Calculated properties

crystal & symmetry & case & theory & remark & formation energy [eV] & expt. \\
\hline
Ta2Mo2CN3 & P3m1 & neutral Mo-site vacancy (site 1 of 2), pure-element reservoirs, 32-atom supercell & LDA & doubtful: it includes the strain energy of another functional's geometry & 2.80 & - \\
SnPtS2Se2 & P3m1 & neutral Sn antisite on the Se site (next to 3 Pt), pure-element reservoirs, 24-atom supercell & vdW-DF-cx & doubtful: it includes the strain energy of another functional's geometry & 0.93 & - \\
CSi3 & P-4m2 & neutral C vacancy, 32-atom cell, C-rich & PET-OMat-S (machine-learned potential) & - & 1.12 & - \\
Mg3ZnO4 & Cmmm & neutral Mg vacancy (site 1 of 2), 32-atom cell, from the pure elements & WC & doubtful: it includes the strain energy of another functional's geometry & 8.51 & - \\
Na3BiSe4 & I-43m & neutral Bi-site vacancy, pure-element reservoirs, 32-atom supercell & rSCAN & doubtful: it includes the strain energy of another functional's geometry & 0.74 & - \\
Mo4SSe7 & P3m1 & neutral Mo-site vacancy (site 2 of 4), pure-element reservoirs, 36-atom supercell & PBE+D3(BJ) & - & 5.37 & - \\
gamma-Sn3N4 & - & neutral N-site vacancy, 28-atom host supercell, Sn-rich regime & PBEsol & - & 1.53 & - \\
cubic BaSnO3 & Pm-3m & neutral interstitial O, pure-element reservoirs, 40-atom supercell & PBE & - & 1.93 & - \\
bcc Ta & - & neutral monovacancy, pure-element reservoirs, 32-atom supercell & PBE & - & 2.91 & Ta (Im-3m): vacancy formation energy = 2.9 eV (uncertainty 0.4, possibly spread of several experiments) \\
Ru4Ge3Si & R3 & neutral Ge-on-Si antisite, 32-atom cell, from the pure elements & SCAN & doubtful: it includes the strain energy of another functional's geometry & 0.55 & - \\
AlGaO3 & R3c & neutral Ga antisite on the Al site, pure-element reservoirs, 40-atom supercell & PBE & doubtful: it includes the strain energy of another functional's geometry & 3.31 & - \\
C & C2/m & neutral monovacancy (site 2 of 2), pure-element reservoirs, 36-atom supercell & PET-OMat-S (machine-learned potential) & doubtful: it includes the strain energy of another functional's geometry & 7.40 & - \\
GeSi2N4 & P21/m & neutral N-site vacancy (site 4 of 4), pure-element reservoirs, 28-atom supercell & PBE+D3(BJ) & doubtful: it includes the strain energy of another functional's geometry & 4.57 & - \\
HfZrS2Se2 & Pm & neutral S antisite on the Se site (next to 2 Hf and 1 Zr), pure-element reservoirs, 24-atom supercell & PET-OMAD-S+D3(BJ) (machine-learned potential) & - & -0.59 & - \\
In3AlO6 & R3 & neutral Al-site vacancy, pure-element reservoirs, 40-atom supercell & LDA & doubtful: it includes the strain energy of another functional's geometry & 13.02 & - \\
γ-HAlO2 & Cmc21 & neutral O-site vacancy (4-fold site), pure-element reservoirs, 32-atom supercell & rev-vdW-DF2 & - & 7.26 & - \\